DFT results

The band of the antisymmetric C-H stretch of CH3 bonded to Si (6 modes per cell) at the reacting site before the step O-SiMe3* + SiH2Cl2 → O-SiH2Cl* + SiMe3Cl (earlier: SiMe3(NMe2) binds at O-H and loses NMe2 as HNMe2) on Q³ α-cristobalite SiO2(101) surface (4.9 SiOH nm⁻²) (1.6 nm² per periodic cell) was studied in r2SCAN+rVV10 (remark: such values missed their lab check in r2SCAN+rVV10), where its harmonic frequency ω of the band's lowest-frequency mode equals 3089 cm⁻¹, its highest harmonic frequency in the band equals 3098 cm⁻¹, its ω_harm for an E-field along the surface normal equals 3097 cm⁻¹ and its harmonic wavenumber ν̃ probed by an in-plane electric field equals 3091 cm⁻¹. A surface Ga atom (bonded to 3 N, and to O of the adsorbate; 0.1 Å above the adsorbate-free surface's top heavy atom) beside reacted iPrOH (split into C3H7O (on Ga) and H (on N)) on clean (10-10) surface of GaN (surface coverage 1.01 nm⁻²) was studied in r2SCAN ΔSCF on r2SCAN+rVV10 geometries (remark: its lab check passed, but had no case like this; other products may be lower), where its Ga 2p3/2 binding energy shift relative to the substrate peak equals 0.15 eV, its Ga 2p3/2 BE shift from the substrate line (initial-state part only) equals -0.20 eV and its core-hole screening contribution to the Ga 2p3/2 BE shift relative to the substrate signal equals 0.35 eV. An In atom (with a share of the trapped electrons; neighbours O at 2.15, 2.25, 2.26, 2.26 and 2.47 Å; nearest metal Zn at 2.60 Å; 4.14 Å from the defect) at interstitial H (charge -1; as a hydroxyl; nearest metals Zn at 2.5 Å, Zn at 2.5 Å, Zn at 2.7 Å, Ga at 2.8 Å and In at 3.1 Å) in amorphous phase of In-Ga-Zn-O with 1:1:2 cation stoichiometry was studied in LAK on r2SCAN geometries (remark: such values missed their lab check, which had only other elements; a learned potential made the glass; it may ionize in a larger cell; metals trap two of the electrons, and in HSE06 such forms are almost never as stable as charge +1; includes a lasting rearrangement of the glass), where its C_Q(¹¹⁵In) equals 86 MHz and its asymmetry ηQ of the quadrupole coupling tensor equals 0.67. Within LDA, antipolar orthorhombic (Pbca) Hf0.25Zr0.75O2 with La on 12.5% of the cation sites and compensating vacancies on 3.12% of the O sites (stress-free, one quasi-random Zr21Hf7La4O62 cell) (remark: not checked against measurements) is found to have a shortest edge length of the pseudo-cubic unit cell of 5.043 Å, an intermediate pseudocubic lattice constant of 5.115 Å and a max(apc, bpc, cpc) of 5.242 Å. Within r2SCAN+rVV10, the reaction Si-O + HBr → Si-Br + H-O of one molecule with one Si-O bond in amorphous Hf2Si2O5N2 (at one 1.61 Å bond picked for a low transition state, with the attacked Si bonded to 3 O and 1 N, and the leaving O to 2 Si at an angle of 176° to the bond) (remark: not checked against measurements; a learned potential made the glass; other bonds change too; the search is unsure in glasses with a metal) is found to have an energy of the pre-reaction complex relative to the gas-phase molecule and the bare glass of 0.52 eV. Within HSE06-D3(BJ)//r2SCAN+rVV10, the etch step (*N)2SiF2 + Cl(g) → (*N)SiClF2 + *N• (Cl• breaking the Si-N back bond, from the Si side; once the site has reacted with 1 HF) on amorphous Si3N4 with 4.3 F and 4.3 NH per nm² (starting geometry around one Si atom: Si-F bonds of 1.58 and 1.58 Å, Si-N bonds of 1.73 and 1.74 Å, in a cell of 1.16 nm²) (remark: this method missed its lab check on barriers; a barrierless path may exist; a higher saddle may lie on the way; a lower path may exist; any barrier to the etchant's arrival is left out; its edge-sharing tetrahedra may be unusually reactive; one patch of a glass that a learned potential made; one site of one small amorphous model; semilocal DFT tends to lower or remove radicals' barriers; the saddle covers only a later part of the step; the surface is metastable, as it has a lower form) is found to have a reaction barrier with respect to the adsorbed reactant of 0.97 eV. Within r2SCAN, rutile GeO2 (P42/mnm) doped with Cl on 3.12% of the O sites (2.2×10²¹ cm⁻³) (periodic neutral impurities, r2SCAN lattice of the undoped host, spin-orbit coupling neglected) (remark: not checked against measurements) is found to have an εF − εc of 1.482 eV. Within optB88-vdW//rev-vdW-DF2, the reaction SiH3Cl* → SiH3* + Cl* on Si-terminated tetragonal WSi2(112) precovered with 14.5 Si per nm² (1.24 nm² cell) (remark: the same calculation in rev-vdW-DF2 missed its lab check on clean surfaces' barriers; the search may have missed a lower arrangement of the layer) is found to have a transition-state energy relative to the gas-phase reactant of -0.05 eV and a transition-state energy relative to that on the clean surface, both referenced to the gas phase of 0.00 eV.